{"compound": "Al2S2ClBr", "space_group": "Cm", "system": "(010) in-plane biaxial strain of -1.2%", "method": "HSE06+D3", "distance from Br to its farthest first-shell neighbor [Å]": 2.242, "lattice strain Δd/d0 of the (010) planes [%]": 0.179}